β-H₂CoO₂, ultrathin sheet, layer count 2 | r²SCAN+rVV10 | thickness d from the bottommost to the topmost atom 8.592 Å | average layer-to-layer distance 4.550 Å
Pt₃TeS₄Se, neutral sulfur vacancy (site 2 of 2) in a sheet, supercell of 36 atoms | hybrid DFT (HSE06) | thickness d from the bottommost to the topmost atom 2.729 Å | average displacement of first-nearest-neighbor atoms away from the defect site -0.037 Å | maximum change in position of a host atom 0.094 Å
NbMo₄SSe₉, neutral molybdenum on the selenium site (site 2 of 5) in a sheet, supercell of 30 atoms | DFT (r2SCAN) | thickness d from the bottommost to the topmost atom 3.655 Å | average displacement of first-nearest-neighbor atoms away from the defect site 0.026 Å | maximum change in position of a host atom 0.270 Å
NbW₂Mo₂S₁₀, neutral sulfur vacancy (next to 2 Mo and 1 Nb) in a sheet, supercell of 30 atoms | DFT (PBEsol) | thickness d from the bottommost to the topmost atom 3.227 Å | average displacement of first-nearest-neighbor atoms away from the defect site 0.061 Å | maximum change in position of a host atom 0.106 Å
Hf₂PtSe₄Te₂, neutral tellurium on the selenium site (site 2 of 4) in a sheet, supercell of 27 atoms | hybrid DFT (HSE06) | thickness d from the bottommost to the topmost atom 3.738 Å | average displacement of first-nearest-neighbor atoms away from the defect site 0.019 Å | maximum change in position of a host atom 0.057 Å
KMnF₃, thin (100)-oriented layer, ~9 Å thick, outermost F replaced by H | DFT (PBEsol) | thickness d from the bottommost to the topmost atom 7.982 Å | distance from a substituent to the closest unsubstituted atom of the slab 1.719 Å
NiCuC₄N₄, neutral carbon on the nitrogen site in a sheet, supercell of 20 atoms | DFT (PBEsol) | thickness d from the bottommost to the topmost atom 0.000 Å | average displacement of first-nearest-neighbor atoms away from the defect site -0.045 Å | maximum change in position of a host atom 0.064 Å
ordered Hf₀.₆Zr₀.₄Se₂, neutral selenium vacancy (site 3 of 5) in a sheet, supercell of 30 atoms | DFT (PBEsol) | thickness d from the bottommost to the topmost atom 3.571 Å | average displacement of first-nearest-neighbor atoms away from the defect site 0.377 Å | maximum change in position of a host atom 0.404 Å